First-principles data

According to r²SCAN+U shifted to the HSE06 gap, rhombohedral Ca3NiMnO6 [R-3c] has an onset of direct absorption at 1 per μm of 4.25 eV, a theoretical onset above band gap of 0.16 eV, an onset of direct absorption at 10 per μm of 4.55 eV, a direct absorption at 589 nm of 0.00 per μm and an efficiency of an ideal solar cell 0.5 μm thick by direct absorption of 0.0 %.
According to r²SCAN+U+rVV10 shifted to the HSE06 gap, monoclinic Mn5SnBr12 [C2/m] has an onset of direct absorption at 1 per μm of 3.90 eV, a theoretical onset above band gap of 0.43 eV, an onset of direct absorption at 10 per μm of 4.41 eV, a direct absorption at 589 nm of 0.00 per μm and an efficiency of an ideal solar cell 0.5 μm thick by direct absorption of 0.2 %.